Computed values

Crystal	Space group	Method	Remark	Result	experiment
Pt (111) (Fm3̄m) on top of NaRhO₂ (0001) (R3̄m), coincidence cell 2	-	r2SCAN+rVV10	-	closest atomic contact across the interface 2.76 Å; interface dipole potential step ΔV 3.85 eV	-
Ge₄As₂Te₇ (0001) (R3̄m)/Te (101̄0) (P3₁21)	-	r2SCAN+rVV10 with HSE06 band edges	-	ΔEv (Ge₄As₂Te₇ relative to Te) -0.0123 eV	-
Pd (001) on WO₃ (1̄01) (monoclinic tungsten trioxide structure)	-	r2SCAN+rVV10 with HSE06 band edges	-	electron barrier height 0.114 eV	-
NaH (100) (Fm3̄m) on top of BaSnO₃ (100) (Pm3̄m)	-	r2SCAN+rVV10	-	work of separation 1.41 J/m²; closest atomic contact across the interface 1.79 Å; interface dipole potential step ΔV -0.155 eV	-
P4/nmm LaSF(001) on Fd-3m Si(110), fit 2	-	r2SCAN+rVV10 with HSE06 band edges	-	ΔEv (LaSF relative to Si) -2.15 eV; ΔEc (LaSF relative to Si) -0.913 eV	-
Bi₂O₂Se (112) (I4/mmm) covered by TiSe (101̄0) (P6₃/mmc)	-	r2SCAN+rVV10 with HSE06 band edges	this method failed a lab check: a barrier's change between two metals on one substrate	electron barrier height -0.424 eV; hole barrier height 1.37 eV	-
TeO₂ (101) (P4₁2₁2)/AlF₃ (101̄1) (R3̄c), coincidence cell 2	-	r2SCAN+rVV10 with HSE06 band edges	-	ΔEv (TeO₂ relative to AlF₃) 3.54 eV; ΔEc (TeO₂ relative to AlF₃) -3.09 eV	-
Ta₂Se (001) (P4/nmm) on top of Cu (100) (Fm3̄m)	-	r2SCAN+rVV10	-	work of separation 1.03 J/m²; closest atomic contact across the interface 2.44 Å; work function of Ta₂Se minus that of Cu -0.780 eV	-
MgO (100) (Fm3̄m) covered by CoSn (101̄0) (P6/mmm)	-	r2SCAN+rVV10 with HSE06 band edges	this method failed a lab check: a barrier's change between two metals on one substrate	electron barrier height 3.44 eV; hole barrier height 3.25 eV	-
YSi₂ (001) (I4₁/amd) on top of VRh₃ (100) (Pm3̄m)	-	r2SCAN+rVV10	-	work of separation 5.91 J/m²; closest atomic contact across the interface 2.32 Å; work function of YSi₂ minus that of VRh₃ -0.0408 eV	-
GdSi on a Si (001) substrate	-	DFT-r2SCAN	-	specific interfacial energy 0.805 J/m²	-
Bi₄Se₃ (0001) (R3̄m) on top of AlF₃ (0001) (R3̄c)	-	r2SCAN+rVV10	this method failed a lab check: work of separation	work of separation 0.174 J/m²	-
F-43m ZnS(100) on Fm-3m RbH(100)	-	r2SCAN+rVV10 with HSE06 band edges	-	ΔEv (ZnS relative to RbH) -0.674 eV; ΔEc (ZnS relative to RbH) -1.17 eV	-
HfN (100) (Fm3̄m) on top of ZrRu (100) (Pm3̄m), coincidence cell 3	-	r2SCAN+rVV10	-	work of separation 3.47 J/m²; closest atomic contact across the interface 2.17 Å; work function of HfN minus that of ZrRu -1.82 eV	-
fergusonite YNbO₄	-	DFT-r2SCAN	-	mass density 5.53 g/cm3; decomposition energy (negative if stable) -113 meV atom⁻¹; cohesive energy 7.12 eV/atom	density 5.52 g/cm³
C (100) (Fd3̄m) on top of LiF (100) (Fm3̄m)	-	r2SCAN+rVV10	-	work of separation 0.386 J/m²; closest atomic contact across the interface 2.44 Å	-
RbF (100) (Fm3̄m)/Bi₂OS₂ (001) (P4/nmm)	-	r2SCAN+rVV10 with HSE06 band edges	-	ΔEv (RbF relative to Bi₂OS₂) -3.36 eV; ΔEc (RbF relative to Bi₂OS₂) 3.44 eV	-
Ir₂HfSi	Pnma	DFT-r2SCAN	-	formation energy per atom -1.0 eV/atom	-
W (110) (Im3̄m) on top of Nb₂AlC (0001) (P6₃/mmc)	-	r2SCAN+rVV10	-	work of separation 5.73 J/m²; closest atomic contact across the interface 2.64 Å; work function of W minus that of Nb₂AlC 0.212 eV	-
Y₂C (0001) (R3̄m) on top of BaAgSb (0001) (P6₃/mmc)	-	r2SCAN+rVV10	this method failed a lab check: work of separation	work of separation 0.422 J/m²	-
Fm-3m HfN(100) on I-42d AgInTe2(110), fit 2	-	r2SCAN+rVV10 with HSE06 band edges	this method failed a lab check: a barrier's change between two metals on one substrate	electron barrier height -0.144 eV; hole barrier height 0.940 eV	-
Pnnm FeP2(101) on P4/nmm LaOBr(001)	-	r2SCAN+rVV10	-	work of separation 0.452 J/m²; closest atomic contact across the interface 2.54 Å; interface dipole potential step ΔV 0.681 eV	-
ZnTiO₃ (101̄4) (R3̄) covered by Cr (110) (Im3̄m)	-	r2SCAN+rVV10 with HSE06 band edges	this method failed a lab check: a barrier's change between two metals on one substrate	electron barrier height 0.727 eV; hole barrier height 4.03 eV	-
TaB₂ (101̄1) (P6/mmm) on top of Sr₂NI (101̄4) (R3̄m), coincidence cell 2	-	r2SCAN+rVV10	-	closest atomic contact across the interface 1.85 Å; interface dipole potential step ΔV 1.67 eV	-
R-3 NaBiO3(0001) on Pmc21 InGaN2(010) [wurtzite (10-10)]	-	r2SCAN+rVV10	-	work of separation 1.14 J/m²; closest atomic contact across the interface 2.15 Å; interface dipole potential step ΔV -1.13 eV	-
ZrS₂ (0001) (P3̄m1) covered by Ti₂GaN (0001) (P6₃/mmc)	-	r2SCAN+rVV10 with HSE06 band edges	this method failed a lab check: a barrier's change between two metals on one substrate	electron barrier height 0.188 eV; hole barrier height 1.48 eV	-
a-TbO₀.₉₁N₀.₃₉/4H-SiC insulator-semiconductor interface	-	DFT-r2SCAN	a learned potential made the glass	dielectric film density 7.85 g/cm3; insulator's high-frequency relative permittivity ε∞ 4.73	-
ScPt (110) (Pm3̄m) on top of LaTe (100) (Fm3̄m)	-	r2SCAN+rVV10	-	work of separation 1.33 J/m²; closest atomic contact across the interface 2.79 Å; work function of ScPt minus that of LaTe 0.911 eV	-
Ba₂HfS₄ (110) (I4/mmm) on top of CuInS₂ (101) (I4̄2d)	-	r2SCAN+rVV10	-	work of separation 0.770 J/m²; closest atomic contact across the interface 2.48 Å; interface dipole potential step ΔV -0.368 eV	-
MgBr₂ (0001) (P3̄m1)/BaPdS₂ (010) (Cmcm)	-	r2SCAN+rVV10 with HSE06 band edges	-	ΔEv (MgBr₂ relative to BaPdS₂) -3.72 eV; ΔEc (MgBr₂ relative to BaPdS₂) 0.536 eV	-
YSb (100) (Fm3̄m) on top of YIr₂ (100) (Fd3̄m)	-	r2SCAN+rVV10	-	work of separation 2.16 J/m²; closest atomic contact across the interface 2.59 Å; work function of YSb minus that of YIr₂ -0.633 eV	-
GaS (0001) (P6₃/mmc) covered by Au (111) (Fm3̄m)	-	r2SCAN+rVV10 with HSE06 band edges	this method failed a lab check: a barrier's change between two metals on one substrate	electron barrier height 0.587 eV; hole barrier height 1.69 eV	Au on GaS: Schottky barrier for holes 0.75 eV